Computed values

[optB88-vdW] Y6RuRh5 intermetallic (Cmmm), neutral antisite yttrium on the rhodium sublattice (site 1 of 3), 36-atom cell: electronic DOS in a window of about ±0.4 eV centered on the Fermi energy = 0.500 states/eV per atom
[r2SCAN] Zr4InGe (P4/mcc): electronic DOS in a window of about ±0.4 eV centered on the Fermi energy = 0.846 states/eV per atom
[HSE06+D3(BJ)] tantalum rhenium sulfide (TaReS4) (P-1), sulfur-site bromine (site 3 of 4), 1 in 24: electronic DOS in a window of about ±0.4 eV centered on the Fermi energy = 0.121 states/eV per atom
[HSE06] ordered Ge2.5Si1.5C3 (Cm), germanium-site bismuth (site 4 of 5), 1 in 15: electronic DOS in a window of about ±0.4 eV centered on the Fermi energy = 0.125 states/eV per atom
[HSE06] calcium platinum boride (CaPt3B) (P-6m2): electronic DOS in a window of about ±0.4 eV centered on the Fermi energy = 0.142 states/eV per atom
[SOGGA] calcium platinum palladium silicide (Ca2PtPd3Si4) (C222), silicon-site germanium (site 3 of 3), 1 in 12: electronic DOS in a window of about ±0.4 eV centered on the Fermi energy = 0.443 states/eV per atom
[PBEsol] palladium silicide (Pd13Si2) (P-1), silicon-site bismuth, 1 in 4: electronic DOS in a window of about ±0.4 eV centered on the Fermi energy = 0.916 states/eV per atom
[rev-vdW-DF2] Sn3TaTeS5Se2 (Pm): electronic DOS in a window of about ±0.4 eV centered on the Fermi energy = 0.234 states/eV per atom, enthalpy of mixing ΔH_mix from the Pm end members TaSn3S6Se2 and TaSn3Te6Se2 = 23.51 meV/atom
[PBEsol] zirconium titanium selenide (ZrTi2Se6), neutral titanium vacancy defect in a sheet, 27-atom cell: electronic DOS in a window of about ±0.4 eV centered on the Fermi energy = 0.209 states/eV per atom
[r2SCAN] ordered MgIn0.8Ga0.2 (P4/mmm), indium-site lead (site 2 of 2), 1 in 16 (remark: doubtful): electronic DOS in a window of about ±0.4 eV centered on the Fermi energy = 0.342 states/eV per atom
[HSE12s] TiAl3-type Pd3Ta, palladium-site magnesium (site 1 of 2), 1 in 27: electronic DOS in a window of about ±0.4 eV centered on the Fermi energy = 0.304 states/eV per atom
[r2SCAN] ordered Hf2.5Zr1.5N (C2/c): electronic DOS in a window of about ±0.4 eV centered on the Fermi energy = 0.836 states/eV per atom
[PBEsol] Fe2Rh8PtAuGa4 (I4/mmm): electronic DOS in a window of about ±0.4 eV centered on the Fermi energy = 0.803 states/eV per atom, DOS spin polarization near EF = 7.11 %, VRH shear modulus G = 73.39 GPa, Young's modulus (Voigt–Reuss–Hill average) = 198.6 GPa, highest phonon frequency at q = 0 for the cell used in the calculation = 260.4 cm⁻¹, largest local spin magnetic moment μ_spin = 3.056 Bohr magnetons
[r²SCAN+D3(BJ)-ATM+SOC] Sc2Hf2Ir3 intermetallic (R-3m): electronic DOS in a window of about ±0.4 eV centered on the Fermi energy = 0.343 states/eV per atom
[HSE06] AuNbS3 (Cmcm), neutral Au vacancy, 30-atom cell: electronic DOS in a window of about ±0.4 eV centered on the Fermi energy = 0.158 states/eV per atom
[MS1] MoCo2Ni intermetallic (I4/mmm), neutral nickel vacancy defect, 32-atom cell: electronic DOS in a window of about ±0.4 eV centered on the Fermi energy = 1.003 states/eV per atom
[HSE06] BaInBi4 intermetallic (F-43m), indium-site magnesium, 1 in 4 (remark: doubtful): electronic DOS in a window of about ±0.4 eV centered on the Fermi energy = 0.526 states/eV per atom
[LDA] HfTiIr2Co2Zn2 (P-4m2), neutral Zn-on-Hf antisite, 32-atom cell (remark: doubtful: the average over energy may be far from the value at the Fermi level itself, and can even change the other way): electronic DOS in a window of about ±0.4 eV centered on the Fermi energy = 0.444 states/eV per atom
[vdW-DF-cx] A15 trichromium silicide, chromium-site yttrium, 1 in 24: electronic DOS in a window of about ±0.4 eV centered on the Fermi energy = 0.711 states/eV per atom
[HSE06] SrRhGa6 intermetallic (P4/mmm), neutral rhodium vacancy defect, 32-atom cell: electronic DOS in a window of about ±0.4 eV centered on the Fermi energy = 0.272 states/eV per atom
[BEEF-vdW] Ni7PtSn8 intermetallic (P-3m1): electronic DOS in a window of about ±0.4 eV centered on the Fermi energy = 0.462 states/eV per atom
[MS-B86bl] TaS2 (tantalum disulphide), sulfur-site nitrogen in a sheet, 4.17% N: electronic DOS in a window of about ±0.4 eV centered on the Fermi energy = 0.313 states/eV per atom
[HSE06] Zr4Zn2In5 intermetallic (P2/m): electronic DOS in a window of about ±0.4 eV centered on the Fermi energy = 0.296 states/eV per atom
[r2SCAN] FeCo2Al4 (I4/mmm) (remark: doubtful): electronic DOS in a window of about ±0.4 eV centered on the Fermi energy = 0.324 states/eV per atom, DOS spin polarization near EF = -2.66 %, largest local spin magnetic moment μ_spin = 1.312 Bohr magnetons
[rVV10] Hf3TiSe6Te2 (P2/m), neutral Se vacancy (next to 2 Hf and 1 Ti), 24-atom cell: electronic DOS in a window of about ±0.4 eV centered on the Fermi energy = 0.561 states/eV per atom
[r2SCAN] palladium indium antimonide (Pd2InSb) (P-6m2), antimony-site gallium, 1 in 8: electronic DOS in a window of about ±0.4 eV centered on the Fermi energy = 0.453 states/eV per atom
[PBEsol] Cu4TeSe5 (Pmmn), Bi substituting for Se (next to 4 Cu), 1 in 20: electronic DOS in a window of about ±0.4 eV centered on the Fermi energy = 0.530 states/eV per atom
[r2SCAN] Y8GeSe3S3 (R-3m), neutral S vacancy, 30-atom cell: electronic DOS in a window of about ±0.4 eV centered on the Fermi energy = 0.458 states/eV per atom
[r2SCAN] Pd9CuIn2 intermetallic (P4/mmm): electronic DOS in a window of about ±0.4 eV centered on the Fermi energy = 0.772 states/eV per atom
[PBEsol] Cr2WMoC4 (Pmm2): electronic DOS in a window of about ±0.4 eV centered on the Fermi energy = 0.288 states/eV per atom
[HSE06] Ca5Ag2Al intermetallic (Fmmm), neutral antisite silver on the aluminum sublattice, 32-atom cell: electronic DOS in a window of about ±0.4 eV centered on the Fermi energy = 0.531 states/eV per atom
[r2SCAN] LaYBiTe (R3m), neutral Bi-on-Y antisite, 52-atom cell: electronic DOS in a window of about ±0.4 eV centered on the Fermi energy = 0.437 states/eV per atom